Computed values

Crystal & Symmetry & System & Method & Remark & Result \\
\hline
Cd2ZnBeSe4 & I-4 & - & HSE & - & calculated least direct gap 2.32 eV; calculated band gap with spin-orbit coupling 2.19 eV \\
Sc6As5Te & C2/m & - & r²SCAN & - & shear modulus 60 GPa; Young's modulus 146 GPa \\
BaWS4 & Pnma & - & r²SCAN & - & density 4.37 g/cm³; energy above competing phases 37 meV/atom; cohesive energy 4.89 eV/atom \\
cubic F$_{24}$P$_{8}$PtTc(2 2 1) surface & P-43m & - & r²SCAN+rVV10 & perhaps lowered by a distortion & surface energy 0.08 J/m2 \\
triclinic CsGa$_{5}$Se$_{12}$Zn$_{4}$(1 1 -1) surface & P1 & same orientation, cut at a different position & r²SCAN+rVV10 & - & surface energy 0.60 J/m2 \\
orthorhombic CdMg$_{2}$O$_{16}$Te$_{2}$Zn$_{7}$ & C222$_{1}$ & - & HSE & - & volume 11.5 Å³/atom \\
Ir2W3O12 & Cmm2 & - & r²SCAN & - & volume 11.7 Å³/atom \\
BaGdCo3B3F & P4/nmm & - & r²SCAN, for its lowest face & - & surface energy 0.70 J/m²; work function 2.18 eV \\
monoclinic BeO$_{5}$SiTh & P2$_{1}$/c & - & r²SCAN & - & bulk modulus 165 GPa \\
Cs36TlBr39 & Pmm2 & - & r²SCAN+rVV10 & - & density 4.34 g/cm³; energy above competing phases 29 meV/atom; cohesive energy 3.12 eV/atom \\
Mg3Sc(AsO4)(SO4)3 & P-4m2 & - & r²SCAN & - & calculated band gap 5.01 eV \\
hexagonal NbSiTa & P-62m & - & r²SCAN & - & density 10.24 g/cm³; cohesive energy 6.87 eV/atom; states at Fermi level 0.932 per eV per atom \\
monoclinic La$_{2}$O$_{12}$Rb$_{3}$V$_{3}$ & C2/c & - & r²SCAN & - & net moment 0.00 μB/atom \\
cubic CMgN$_{3}$Zr$_{3}$ & Pm-3m & - & r²SCAN & - & net moment 0.00 μB/atom \\
monoclinic Mg$_{15}$Se$_{11}$Te$_{4}$(1 0 -2) surface & P2$_{1}$ & - & r²SCAN & - & surface energy 0.45 J/m2 \\
Cd3(SH)S2Cl & P21/m & - & r²SCAN+rVV10 & - & energy of formation -0.77 eV/atom \\